Simulation summary

[DFT-r2SCAN] Ga₂Co₃Mn(110) (Cmmm), a half-occupied layer of Co termination above Ga, Co and Mn: WF = 4.25 eV
[DFT-r2SCAN] MgNbPd6 (P4/mmm), (001) surface, ending in MgPd over 2 Pd: WF = 4.22 eV
[DFT-r2SCAN] Al₉Co₂Sr(101̄0) (P6/mmm), 2 Al termination above Co: WF = 4.14 eV
[DFT-r2SCAN] FeNbB(112̄1) (P6̄2m), FeB termination above Nb: WF = 4.40 eV
[r2SCAN+rVV10] UEuI₆(110) (C2/c), I termination above Eu: WF = 5.10 eV
[DFT-r2SCAN] Rh₅FeSc₂B₂(210) (P4/mbm), Sc termination above Sc and FeRh₃: WF = 4.05 eV
[DFT-r2SCAN] HfCo3B2 (P6/mmm), (10-10) surface, ending in HfCo over B: WF = 4.90 eV
[DFT-r2SCAN] MgAgAs-type PtErSb(311), Pt termination above Sb: WF = 4.54 eV
[DFT-r2SCAN] Zn₃Ni₂Sc₃(112̄1) (P6̄2m), Sc termination above 2 Zn: WF = 3.36 eV
[DFT-r2SCAN] SnZnSm(101̄0) (P6₃/mmc), 0.5 Sm (out of 2 Sm) termination above Zn (out of ZnSn), Sn (out of ZnSn), 1.5 Sm (out of 2 Sm) and ZnSn: WF = 3.02 eV
[DFT-r2SCAN] ZnPd₂CaSr(101) (Imm2), a half-occupied layer of Zn termination above Sr: WF = 2.56 eV
[DFT-r2SCAN] half-Heusler BiNiTm(100), Ni termination above TmBi: WF = 3.39 eV
[DFT-r2SCAN] GaTa₃C₂(101̄1) (P6₃/mmc), Ta termination above C, Ga (out of GaC), Ta, Ta, Ta, C (out of GaC) and C: WF = 3.72 eV
[DFT-r2SCAN] filled skutterudite Fe₄LaSb₁₂(110), a half-occupied layer of Sb termination above Fe₂Sb₂: WF = 4.59 eV
[DFT-r2SCAN] C15 Mn₂U(111), 3 Mn termination above U: WF = 3.75 eV
[DFT-r2SCAN] PdSmSb(0001) (P6₃/mmc), a half-occupied layer of Sm termination above PdSb: WF = 2.09 eV
[DFT-r2SCAN] IrBaP(100) (P2₁3), Ir termination above Ba: WF = 2.28 eV
[DFT-r2SCAN] PdRhP(001) (Pnma), Pd termination above P: WF = 4.74 eV
[DFT-r2SCAN] titanium (Ti) (P6/mmm), (101̄1) face, Ti termination above Ti and Ti: WF = 4.00 eV; vs expt.: Ti (P63/mmc): work function = 4.2 eV (photoelectric emission)
[DFT-r2SCAN] IrPtNiO₆(101̄0) (P3̄1c), PtO₂ (out of PtIrO₄) termination above IrO₂ (out of PtIrO₄) and Ni₂O₄: WF = 6.10 eV
[DFT-r2SCAN] InZnCaSr(100) (F4̄3m), a half-occupied layer of SrCa termination above ZnIn: WF = 2.72 eV
[DFT-r2SCAN] Nb₄NiS₈(0001) (P6₃/mmc), a half-occupied layer of Ni termination above 4 S: WF = 5.17 eV
[DFT-r2SCAN] Fe₂ErGe₂(103) (I4/mmm), Fe termination above Ge: WF = 4.12 eV
[DFT-r2SCAN] Sc₆SeS₅(101̄) (C2/m), Sc₆SeS₅ termination above Sc₆SeS₅: WF = 2.72 eV
[DFT-r2SCAN] CuGd(110) (Pm3̄m), CuGd termination above CuGd: WF = 3.18 eV
[DFT-r2SCAN] TaTi₅C₆(131) (C2/m), TaTi5C6 termination above TaTi5C6: WF = 4.17 eV
[DFT-r2SCAN] HfScN₂(100) (P4/mmm), a half-occupied layer of HfN termination above ScN: WF = 2.09 eV
[DFT-r2SCAN] NiCo₇(110) (Fm3̄m), 4 Co termination above Co₃Ni: WF = 4.45 eV
[DFT-r2SCAN] ScY₃Ca₃S₈(011̄2) (R3̄m), S termination above Ca₂Y₂S₂: WF = 2.24 eV
[DFT-r2SCAN] NiZr₂As₂(0001) (P6₃/mmc), a half-occupied layer of Zr termination above NiAs: WF = 3.10 eV
[DFT-r2SCAN] CrMo₂B₂(100) (P4/mbm), B termination above Mo: WF = 4.42 eV
[DFT-r2SCAN] niobium monoxide (NbO) (Pm3̄m), (110) face, a half-occupied layer of Nb₂O₂ termination above NbO: WF = 2.49 eV